First-principles data

At the HSE06 (relaxed in HSE06) level, N on O's site in amorphous In-Zn oxide (In:Zn = 1:1) (at an O site originally bonded to Zn at 1.93 Å, In at 2.11 Å, In at 2.13 Å, In at 2.62 Å) (remark: a learned potential made the glass; not checked against measurements, and a related check on crystals missed; one site in one model) shows a reaction energy of filling the O vacancy (negative if favourable) (from ½N2, charge 0 when empty and -1 when filled, Fermi level at the conduction band minimum) of 0.84 eV and a reaction energy of filling the O vacancy (negative if favourable) (from ½N2, charge +2 when empty and -1 when filled, Fermi level at the conduction band minimum) of 0.84 eV.
According to optB88-vdW//rev-vdW-DF2, the surface dissociation step CH₃CHCH₂* + * → CH₃CHCH* + H* on Co/Si-terminated CoSi(100) (remark: the same calculation in rev-vdW-DF2 missed its lab check) has an activation barrier from the adsorbed reactant of 1.07 eV and an energy of the transition state relative to the gas-phase reactant of -0.22 eV.
According to HSE06 on r2SCAN geometries, a Zn atom (bonded to 4 O; 3.77 Å from the defect) at interstitial H (charge +1; as a hydroxyl; nearest metals Ga at 2.3 Å, Ga at 2.7 Å, Zn at 2.7 Å, In at 2.8 Å and Zn at 3.0 Å) in amorphous InGaZnO₄ cooled from the melt at 270 K/ps (remark: such values missed their lab check; a learned potential made the glass) has a quadrupole coupling C_Q of ⁶⁷Zn of -26.9 MHz.
At the RPBE//rev-vdW-DF2 level, the transfer of the cyclo[C(CHCH₃)CHCHCHCHCH] ligand from Ru(cyclo[C(CHCH₃)CHCHCHCHCH])(chd)* to the Ru(101̄1) surface, leaving Ru(chd)* (chd: 1,3-cyclohexadiene) (remark: no saddle, and the path may rise further) shows an energy of the proposed path's top above the adsorbed reactant of 0.49 eV.
According to DFT-PBEsol, adsorbed atomic Se on the (111) surface of Cu in Fm3̄m, #225 (stepped (332) slab, no reconstruction, step type: B (close-packed, triangular microfacet), terrace width: 11.7 Å, coverage: 1 Se per 7.6 Å of step, site: fcc hollow at step, Cu coordination: 2 edge + 1 terrace) (remark: not checked against measurements; on a coarse k-mesh; may be a saddle) has an energy above its best site at the step of 0.27 eV.
At the r2SCAN ΔSCF on r2SCAN+rVV10 geometries level, a C atom (bonded to 2 H, C and Al; one of 3 alike) of intact adsorbed AlEt3 on amorphous SiO₂ surface with Si-CH₃ species at an areal density of 4.1 nm⁻² (areal coverage of 0.69 per square nanometer) (remark: its lab check passed, but had no case like this; one small patch, and a learned potential made the glass; at best metastable, as a reacted form is lower) shows a core-level C 1s binding energy (from the vacuum level of the adsorbate-free surface, calibrated to one measured line) of 287.63 eV.
According to DFT (LDA), wurtzite GaN with 50% Sc on the cation sublattice ((0001)-oriented film at +2% epitaxial strain, biaxial, one Ga₂₄Sc₂₄N₄₈ special quasirandom structure, uniform switching through the hexagonal layered (h-BN-type) phase) has a spontaneous polarization (half the charge switched along c) of 77.7 μC/cm².
At the r2SCAN-D4//ωB97X-D3(BJ) level, the formation of the WClBr⁺/Cl⁻ ion pair in electron collisions with free WCl₂Br molecules (remark: not checked against measurements) shows a thermochemical threshold energy at 0 K of 8.77 eV.